Calculated properties

Calculations on tin(IV) nitride (I-43d) with PET-OMAD-S (machine-learned potential) yield a lowest optical phonon frequency at Γ (imaginary shown as negative) of 78.21 cm^-1. With PBEsol, we obtain for manganese(II) selenide (P6₃/mmc) (remark: not the ground state) a lowest optical phonon frequency at Γ (imaginary shown as negative) of 141.4 cm^-1. Calculations on Cd₂AsCl (P3m1) with PET-OMAD-S+D3(BJ) (machine-learned potential) yield a lowest optical phonon frequency at Γ (imaginary shown as negative) of 25.55 cm^-1. Calculations on PtCoNiPdSi₈ (R3m) with PET-OMat-S (machine-learned potential) yield a lowest optical phonon frequency at Γ (imaginary shown as negative) of 39.51 cm^-1. Calculations on GaAl₄BN₆ (Cm) with PET-OMat-S (machine-learned potential) yield a lowest optical phonon frequency at Γ (imaginary shown as negative) of -238.6 cm^-1. With MACE-MPA-0 (machine-learned potential), we obtain for MgY₂Te₄ (magnesium yttrium telluride) (P-6m2) (+2% biaxial strain in (0001), no Poisson relaxation) a lowest optical phonon frequency at Γ (imaginary shown as negative) of 36.88 cm^-1. Calculations on SnGeO4 (Cmmm) (+0.8% uniaxial strain along [100]) with PET-MAD-S 1.6+D3(BJ) (machine-learned potential) yield a lowest optical phonon frequency at Γ (imaginary shown as negative) of 133.9 cm^-1. Calculations on double perovskite Ba₂ZnMoO₆ (at 8 gigapascals) with PBEsol yield a lowest optical phonon frequency at Γ (imaginary shown as negative) of 117.0 cm^-1, a mean clamped-ion dielectric constant of 5.479, a direction-averaged n(0) of 2.341 and an optical anisotropy Δn (n_e − n_o) of 0.000.